pyrite-type F₂Ni, ↑↑↓↓ spin order; hybrid DFT (HSE06); calculated band gap: 5.90 eV [measured: F2Ni (P42/mnm): band gap 9.0 eV]